Calculated properties

initially bare monoclinic HfO2(-111), then modified (added HF: 3.1 per nm²), recoil ejection of HfF from the surface, kick along the outward normal to the group HfF as a whole, which has 5 Hf-O bonds to the surface and whose Hf lies 2.23 Å below the highest atom, 1.31 nm² cell at 0 K
functional: r2SCAN
mean length of its Hf-O bonds to the surface before the kick: 2.08 Å
intragroup Hf-F bond length before the kick: 2.00 Å
initial net Bader charge of the group: 1.87 e
net Bader charge of the kicked hafnium atom prior to recoil: 2.62 e
average net atomic charge (Bader) per O atom bonded to it before the recoil is applied: -1.31 e